Computed values

## La2PbBi (space group Pmmn)
r2SCAN+rVV10 results
bulk modulus: 54 GPa

## NaTa7Nb2C9 (space group P1)
r²SCAN results
bulk modulus: 250 GPa